Computed values

hexagonal Na3P, (10-10) surface, terminated by a half layer of Na, with Na2P beneath, from the bulk band edges / hybrid DFT (HSE06) / electron affinity 1.83 eV
Nb2Rh2GaSb [I-42d], (001) surface, Nb2GaSb-terminated, with 2 Rh beneath, from the bulk band edges / hybrid DFT (HSE06) / electron affinity 3.82 eV
Ba3B2N4 [P212121], (102) surface, ending in half a plane of N over half a plane of Ba, half a plane of N and N, from the bulk band edges / hybrid DFT (HSE06) / electron affinity 0.42 eV
cubic perovskite SrMnO3, (211) surface, terminated by a half layer of O, with SrMnO beneath, from the bulk band edges / hybrid DFT (HSE06) / electron affinity 4.89 eV
BaCuP2O7 [P-1], (01-1) surface, O-terminated, with O, Ba and CuPO2 beneath, from the bulk band edges / hybrid DFT (HSE06) / electron affinity 3.17 eV
HP-clinoenstatite MgSiO3, (010) surface, MgO2-terminated, with MgSi2O2 beneath, from the bulk band edges / hybrid DFT (HSE06) / electron affinity 1.57 eV
Bi2Ga2Al2O9 [Pbam], (010) surface, ending in Bi (out of BiGa) over 2 O, Ga (out of BiGa) and O, from the bulk band edges / hybrid DFT (HSE06) / electron affinity 2.66 eV
orthorhombic Sr2Ge, (001) surface, Sr-terminated, with Ge beneath, from the bulk band edges / DFT (r2SCAN) / electron affinity 1.77 eV
KSb2(PO4)(SO4)2 [P-1], (001) surface, ending in O over S, 2 O, O and K, from the bulk band edges / DFT (r2SCAN) / electron affinity 3.83 eV
BiSbO3 [Pnnm], (010) surface, Bi-terminated, with O beneath, from the bulk band edges / hybrid DFT (HSE06) / electron affinity 1.56 eV
Cu2HgSiSeS3 [Cm], (010) surface, ending in Cu over S, from the bulk band edges / hybrid DFT (HSE06) / electron affinity 4.76 eV
MgPdO3 [R3c], (11-20) surface, ending in O over 2 O, from the bulk band edges / hybrid DFT (HSE06) / electron affinity 6.13 eV